Calculations on neutral antisite Sn on the Nb sublattice in Heusler NbNi$_2$Sn (32-atom simulation cell) with PBEsol (remark: doubtful) yield a density of states within about 0.4 eV of the Fermi level of 0.641 states/eV per atom. Calculations on Ca2PtGe3 [P6/mmm] with HSE06 yield a density of states within about 0.4 eV of the Fermi level of 0.201 states/eV per atom. Calculations on monoclinic Ta$_5$W$_2$VC$_8$ [Cm, #8] with HSE06 yield a density of states within about 0.4 eV of the Fermi level of 0.263 states/eV per atom. Calculations on monoclinic Ag$_5$Au$_2$ [C2/m, #12] with r2SCAN yield a density of states within about 0.4 eV of the Fermi level of 0.250 states/eV per atom.